| Formula | Symmetry | experiment | Method | Bulk elastic modulus [GPa] |
|---|---|---|---|---|
| Al2Mo3Nb3 | Pmm2, orthorhombic | - | MACE-MPA-0 (machine-learned potential) | 176 |
| ordered In0.5Ga0.5Sb | P3m1, trigonal | - | LDA | 50 |
| SnGe2SiO8 | P-1, triclinic | - | PBEsol | 233 |
| ordered SnSe1.75S0.25 | P3m1, trigonal | - | rVV10 | 35 |
| BiRh4ZrLi2 | R-3m, rhombohedral | - | PET-OMAD-S (machine-learned potential) | 146 |
| GaAlScLaO6 | R3, rhombohedral | - | PBEsol | 179 |
| ordered Mg0.25Cd0.75O | Pm-3m, cubic | - | PBE | 129 |
| Cu3Co | R-3m, rhombohedral | - | MACE-MPA-0 (machine-learned potential) | 139 |
| BeZn4Se5 | I-4m2 | - | PET-OMat-S (machine-learned potential) | 59 |
| HgCd3Se3S | Pm, monoclinic | - | Stillinger-Weber (force field) | 55 |
| ordered Al0.25In0.75P | P-43m, cubic | - | CHGNet 0.3.0 (machine-learned potential) | 42 |
| Zr2SrBaO6 | I-42m, tetragonal | - | PBE | 143 |
| Te | Pm-3m, cubic | Te (P3121): bulk modulus 23 GPa (298 K) | PBEsol | 59 |
| In4TeSSe2 | Cm | - | PBE+D3(BJ) | 26 |
| SrCH2O3Cl | C2/m, monoclinic | - | MACE-MPA-0 (machine-learned potential) | 31 |
| InFe2Sb | P-6m2, hexagonal | - | MACE-MPA-0 (machine-learned potential) | 88 |
| Sc2In3AlN6 | P3m1 | - | PET-MAD-S 1.6 (machine-learned potential) | 206 |
| BaEu3O4 | Pm-3m | - | PBE | 86 |
| AlInPAs | Pmm2, orthorhombic | - | PET-MAD-S 1.6+D3(BJ) (machine-learned potential) | 69 |
| Mg4AsBr5 | P-62m, hexagonal | - | LDA | 36 |
| L10 PdAg | - | - | MACE-MPA-0 (machine-learned potential) | 106 |
| CdMgSi2As4 | I-4, tetragonal | - | WC | 64 |
| Re2CrMoO12 | I4/mmm | - | PBEsol | 231 |
| AuAg | P4/mmm, tetragonal | - | PBE | 110 |